Formula & Symmetry & Case & Method & Remark & ω_max(Γ) [cm^-1] \\
\hline
Y2HfNbSi2 & #115 & - & PBEsol & without LO-TO splitting & 293 \\
ZrFeRhGa & #216 & +1.5% isotropic strain within the (001) plane & r2SCAN & without LO-TO splitting & 235 \\